Within r2SCAN+rVV10, Be2SnSiAs4 [Pc] is found to have a calculated energy band gap of 1.1 eV.

cubic cadmium beryllium oxide Cd3BeO4 [P-43n] was studied in G0W0 with spin-orbit coupling, where its calculated energy band gap equals 1.5 eV.

Within DFT-HSE06, orthorhombic intermetallic MoGaAl [Fdd2] is found to have a calculated energy band gap of 0.0 eV.

Within DFT-HSE06, monoclinic Mg5GdSr5LiO12 [P21/m] is found to have a calculated energy band gap of 4.6 eV.